Simulation summary

When hexagonal AlGeZn3 in P63mc is calculated with PET-OMat-S (machine-learned potential) (remark: without LO-TO splitting), the highest Γ-point phonon frequency is 248 cm^-1.
When tetragonal Nb2RhV in P4/mmm (+3% biaxial strain parallel to (001)) is calculated with PET-OMAD-S (machine-learned potential) (remark: without LO-TO splitting), the highest Γ-point phonon frequency is 261 cm^-1.
We ran PET-OMAD-S (machine-learned potential) on tetragonal Si2Ta2Zr in P4/mbm (remark: without LO-TO splitting) and found that its highest Γ-point phonon frequency is 454 cm^-1.
We ran PET-OMat-S (machine-learned potential) on Ga2AlP2As in P-3m1 (remark: without LO-TO splitting) and found that its highest Γ-point phonon frequency is 251 cm^-1.